First-principles data

Within r2SCAN+rVV10, a gain peak (mostly the antisymmetric C-H stretch of CH3 bonded to In) in the infrared difference spectrum (after less before, reacting groups only, field normal to the surface, 20 cm-1 line width) of the step InMe3 → InMe2* + Me* on Ru(0001), with a quarter layer of O in hcp hollows (2×2) (1.0 nm² cell) (remark: not checked against measurements; the product may have lower forms) is found to have an IR intensity gain per cell, expressed as a single line of equal peak height of 7.6 km/mol.